r²SCAN+rVV10 predicts that the monoclinic GaAlS2Se(010) surface (space group No. 8) (film 5.6 angstroms in thickness) (remark: doubtful: the cells may differ in a second way, such as a distortion that only some of them made, so their differences needn't come from the stated change) has an EA of 4.01 eV.
LDA predicts that trigonal RhPt4Cu7 intermetallic (space group No. 164) has a N(E) within ~0.4 eV of EF of 0.564 states/eV per atom.
HSE06 predicts that Cd at the Ga position (site 2 of 3) in tetragonal Ag3Ga2AlSe6 (silver gallium aluminum selenide) (space group No. 82) (sublattice concentration 1/4) (remark: doubtful: it includes the strain energy of another functional's geometry) has a ΔE_sub of 1.43 eV.
HISS+SOC gives monoclinic TaMoRuCo2Rh3 (space group No. 6) a N(E) within ~0.4 eV of EF of 0.396 states/eV per atom.
r2SCAN gives orthorhombic CaLa2AgAu5 intermetallic (space group No. 38) an atomic volume of 24.0 Å³/atom.
HISS predicts that the (001) face of monoclinic Y3Pt2Ni intermetallic (space group No. 11) (film 10.5 angstroms in thickness) has a N(E) within ~0.2 eV of EF of 0.512 states/eV per atom.
PBEsol predicts that Si at the Al position in orthorhombic ordered CaGa0.5Al0.5 (space group No. 63) (sublattice concentration 1/8) has a ΔE_sub of -0.05 eV.
PBEsol predicts that Te at the Ir position in tetragonal IrO2 (iridium oxide) (space group No. 136) (sublattice concentration 1/16) has a N(E) within ~0.4 eV of EF of 0.472 states/eV per atom.
PBEsol predicts that HfTa3Sb4 (space group R3) has an isotropic aggregate VP of 4.404 km/s, a shear sound speed (polycrystalline) of 2.374 km/s and a Debye temperature from elastic wave velocities of 291.1 K.
MS0 predicts that tetragonal Sc6AlSn intermetallic (space group No. 123) has a N(E) within ~0.4 eV of EF of 1.402 states/eV per atom.
PBEsol+DMFT gives monoclinic SrRhBi intermetallic (space group No. 11) a calculated bandgap energy of 0.00 eV.
r²SCAN+rVV10 gives S at the N position (site 7 of 8) in trigonal Mo5Cr3N8 (molybdenum chromium nitride) (space group No. 156) (with 4.17% sulfur) a N(E) within ~0.4 eV of EF of 0.531 states/eV per atom.
HSE12 predicts that a neutral Mg-on-Ni antisite in SrMg11Ni (space group C2/m) (52-atom cell) has a N(E) within ~0.4 eV of EF of 0.416 states/eV per atom.
HISS gives Be at the Mn position in cubic MnAl intermetallic (space group No. 221) (with 12.5% beryllium) a N(E) within ~0.4 eV of EF of 0.231 states/eV per atom, a DOS spin polarization near EF of -50.71 %, a net spin magnetisation per cell of 24.53 μB and a largest atomic spin magnetic moment of 3.931 μB.
SevenNet-l3i5 (machine-learned potential) gives K at the Rb position (8-fold site) in tetragonal Rb3MgH5 (rubidium magnesium hydride) (space group No. 140) (sublattice concentration 1/12) a ΔE_sub of -0.06 eV.
PBEsol predicts that a neutral native Ti interstitial in monoclinic TiGeO4 (space group No. 8) (36 atoms per supercell, pure elements as reference) has a defect formation energy of -0.96 eV.